## potassium metatitanate (K₂TiO₃) (#63), Nb(Ti)
r2SCAN with HSE06 band edges results
remark: further charges may be stable
transition level ε(+/0) measured from the VBM: 4.16 eV
transition level ε(+/0) measured down from the CBM: 1.03 eV

## palladium diphosphide (PdP₂) (#15), Ge(P)
DD-RSH-CAM results
transition level ε(0/−) measured from the VBM: 0.02 eV
transition level ε(0/−) measured down from the CBM: 0.84 eV

## 1T-platinum disulfide, Cl(S)
HSE results
remark: further charges may be stable
transition level ε(+/0) measured from the VBM: 0.74 eV
transition level ε(+/0) measured down from the CBM: 0.48 eV

## potassium sodium gallium antimonide (K₆Na₃GaSb₄) (#194), Mn(Ga)
HSE results
remark: further charges may be stable
transition level ε(0/−) measured from the VBM: 0.70 eV
transition level ε(0/−) measured down from the CBM: 0.68 eV

## barium telluride (BaTe) (#194), I(Te)
r2SCAN+rVV10 with HSE06 band edges results
transition level ε(+/0) measured from the VBM: 1.87 eV
transition level ε(+/0) measured down from the CBM: 0.14 eV

## Sb2 Se2 Te1 (#160), Se(Sb), site 3a at 0 0 0
HSE results
transition level ε(0/−) measured from the VBM: 0.16 eV
transition level ε(0/−) measured down from the CBM: 0.49 eV

## zirconium molybdate (ZrMo₂O₈) (#12), Nb(Zr)
r2SCAN+rVV10 with HSE06 band edges results
transition level ε(+/0) measured from the VBM: 3.36 eV
transition level ε(+/0) measured down from the CBM: 0.93 eV

## rhombohedral lanthanum aluminate (#167), nearest-neighbor v(Al)–Mg(Al) pair
PBE0 results
remark: the host may rearrange around Mg_Al–v_Al(+2); the host may rearrange around Mg_Al–v_Al(0); a level of Mg_Al–v_Al may be missing
transition level ε(2+/0) measured from the VBM: 0.71 eV

## Ba1 Cl1 N1 O3 (#62), La(Ba)
r2SCAN with HSE06 band edges results
transition level ε(+/0) measured from the VBM: 3.88 eV
transition level ε(+/0) measured down from the CBM: 1.02 eV

## calcium titanium oxide (Ca₂TiO₄) (#62), Nb(Ti)
r2SCAN with HSE06 band edges results
transition level ε(+/0) measured from the VBM: 4.86 eV
transition level ε(+/0) measured down from the CBM: 0.97 eV
transition level ε(0/−) measured down from the CBM: 0.20 eV

## ordered GaSb₀.₇₅As₀.₂₅ (#121), v(Sb), site 4d at 0 0.5 0.25
DD-RSH-CAM results
remark: further charges may be stable
transition level ε(+/−) measured from the VBM: 0.23 eV
transition level ε(+/−) measured down from the CBM: 0.71 eV

## ZnGaON (Pca21), O vacancy
DD-RSH-CAM results
remark: further charges may be stable
transition level ε(2+/0) measured from the VBM: 1.85 eV
transition level ε(2+/0) measured down from the CBM: 1.57 eV

## R-niobium pentoxide, Oᵢ
r2SCAN with HSE06 band edges results
remark: further charges may be stable
transition level ε(3+/0) measured from the VBM: 1.00 eV
transition level ε(3+/0) measured down from the CBM: 2.72 eV

## α-NaFeO2-type SrHfN2 (R-3m), N vacancy
DD-RSH-CAM results
transition level ε(3+/2+) measured from the VBM: 0.60 eV
transition level ε(3+/2+) measured down from the CBM: 0.67 eV

## Ga7AlP8 (F-43m), Ga vacancy, site 4a at 0 0 0
r2SCAN with HSE06 band edges results
remark: further charges may be stable
transition level ε(3+/+) measured from the VBM: 0.57 eV
transition level ε(3+/+) measured down from the CBM: 1.70 eV

## rutile SnO2 (P42/mnm), interstitial Zn
r2SCAN with HSE06 band edges results
remark: further charges may be stable
transition level ε(2+/+) measured from the VBM: 2.74 eV
transition level ε(2+/+) measured down from the CBM: 0.10 eV
transition level ε(+/0) measured from the VBM: 2.81 eV
transition level ε(+/0) measured down from the CBM: 0.02 eV